Within PBEsol, randomly placed In atoms on Al sites in Al (space group Fm-3m) (5.8 per 100 lattice sites) is found to have a closest In···In contact of 2.97 angstrom, a shortest In–Al distance of 2.86 angstrom and a closest Al···Al contact of 2.74 angstrom.